Se substituting for Te (site 2 of 4) in Cd5STe4 (Cm) (1 in 12) was studied in LDA (remark: doubtful: it includes the strain energy of another functional's geometry), where its energy of substitution equals -0.37 eV.